Formula & Case & Method & Remark & Bond dissociation energy (BDE) at 0 K [eV] \\
\hline
gas-phase bond fission of HfOI2 yielding HfOI + I & - & B2GP-PLYP-D3(BJ)//ωB97X-D3(BJ) & not checked against measurements & 3.66 \\
gas-phase bond fission of TaCl4 yielding TaCl3 + Cl & - & r2SCAN-D4//ωB97X-D3(BJ) & not checked against measurements; a ground state's spin is unsure & 4.44 \\
gas-phase bond fission of C2F5I yielding C2F5 + I & parent molecule: pentafluoroiodoethane & PBE0-D3(BJ)//ωB97X-D3(BJ) & not checked against measurements & 2.14 \\
gas-phase dissociation SnMe3(SiCl3) → SnMe2(SiCl3) + CH3 & - & B2GP-PLYP-D3(BJ)//ωB97X-D3(BJ) & not checked against measurements & 2.86 \\
gas-phase bond fission of CHCl2Br yielding CHCl2 + Br & - & r2SCAN-D4//ωB97X-D3(BJ) & not checked against measurements & 2.35 \\
the gas-phase dissociation ScOF → ScF + O & - & B2GP-PLYP-D3(BJ)//ωB97X-D3(BJ) & not checked against measurements & 6.77 \\
removal of OCH2CF3 from gaseous SnCl3(OCH2CF3) to leave SnCl3 & - & PBE0-D3(BJ)//ωB97X-D3(BJ) & not checked against measurements & 2.92 \\
gas-phase ClO homolysis to O and Cl & - & PBE0-D3(BJ)//ωB97X-D3(BJ) & not checked against measurements & 2.82 \\
gas-phase bond fission of ZrH4 yielding ZrH3 + H & - & B2GP-PLYP-D3(BJ)//ωB97X-D3(BJ) & not checked against measurements & 3.00 \\
gas-phase dissociation AlMe2(OAc) → AlMe(OAc) + CH3 & - & r2SCAN-D4//ωB97X-D3(BJ) & not checked against measurements & 3.42 \\
the gas-phase dissociation GaMeEt → GaMe + C2H5 & - & B2GP-PLYP-D3(BJ)//ωB97X-D3(BJ) & not checked against measurements & 1.20 \\
gas-phase bond fission of MoO2F yielding MoOF + O & - & ωB97M-V//ωB97X-D3(BJ) & not checked against measurements & 6.09 \\
gas-phase dissociation FeCp → Fe + Cp & - & CCSD(T)//ωB97X-D3(BJ) & not checked against measurements; a ground state's spin is unsure & 2.72 \\
gas-phase dissociation RhMe(CO)4 → RhMe(CO)3 + CO & - & PBE0-D3(BJ)//ωB97X-D3(BJ) & not checked against measurements & 0.64 \\
gas-phase bond fission of HfClBr3 yielding HfClBr2 + Br & - & ωB97M-V//ωB97X-D3(BJ) & not checked against measurements & 4.44 \\
gas-phase dissociation AlMe2(NH2) → AlMe(NH2) + CH3 & - & B2GP-PLYP-D3(BJ)//ωB97X-D3(BJ) & not checked against measurements & 3.50 \\